Computed values

When the recoil ejection of H2O from the surface of rearranged amorphous Al₂O₃ with OH, then modified by adding 5.4 HF per nm² (0 K, 1.11 nm² cell, one trajectory, 1.136 eV kick of H₂O as one unit along the outward surface normal, not covalently bound, O 0.96 Å beneath the topmost atom) is calculated with r²SCAN molecular dynamics (remark: may be off, as the trajectory didn't conserve energy well; a learned potential made the glass), the magnetic moment summed over the atomic spheres of the H₂O at 16.3 fs is 0.00 Bohr magnetons, the magnetic moment summed over the atomic spheres of the H₂O at 32.8 fs is 0.00 Bohr magnetons, the magnetic moment summed over the atomic spheres of the H₂O at 52.3 fs is 0.00 Bohr magnetons, the magnetic moment summed over the atomic spheres of the H₂O at 74.8 fs is 0.00 Bohr magnetons, the magnetic moment summed over the atomic spheres of the H₂O at 98.8 fs is 0.00 Bohr magnetons and the magnetic moment summed over the atomic spheres of the H₂O at 125.8 fs is 0.00 Bohr magnetons.